According to PBEsol, Al2Se2Te quintuple layer of α-In2Se3 type (Se-Al-Te-Al-Se from the top) (in a form with sixfold metals and the middle anion off-centre, on its own relaxed lattice) (remark: not checked against measurements; the gap closes away from the polar form, so it's sensitive to the k-mesh) has a relative energy (polar phase set to zero) of -124.44 meV per 5-atom cell.